Simulation summary

* monoclinic Rb$_2$Ce$_2$DyS$_6$ (rubidium cerium dysprosium sulfide) [C2/m]: r2SCAN+rVV10 (remark: 4f levels left out) net moment without the 4f moments of Dy 1 μB per formula unit, magnetisation without the 4f moments of Dy 0.035 T, spin polarisation at Fermi level percent without the 4f moments of Dy 100